Calculated properties

* tetragonal GePb3 (space group #115): GGA-PBE enthalpy of formation 0.28 eV per atom
* hexagonal LiGa2 (space group #191): MS2 enthalpy of formation -0.23 eV per atom
* Cu2NF (space group P-4m2): GGA-PBE enthalpy of formation -0.11 eV per atom
* trigonal Ga5AlN6 (space group #156): WC enthalpy of formation -0.92 eV per atom
* orthorhombic LiGdF4 (space group #63): PBE+U enthalpy of formation -3.99 eV per atom
* monoclinic Li5GeP3 (space group #15): LDA (remark: doubtful: it includes the strain energy of another functional's geometry) enthalpy of formation -0.53 eV per atom
* orthorhombic La2LuAl3O9 (space group #65): GGA-PBE enthalpy of formation -3.25 eV per atom
* MoSiC2 (space group P63mc): GGA-PBE enthalpy of formation 0.27 eV per atom